Computed values

amorphous InGaZnO4, In atom (bonded to 6 O at 2.10 to 2.27 Å), non-defective cell, melt-quench realization 8 by r²SCAN (remark: such values missed their lab check, which had only other elements; a learned potential made the glass; the sign means little, as η is near 1) → quadrupole coupling C_Q of ¹¹⁵In -148 MHz, field-gradient asymmetry η 0.96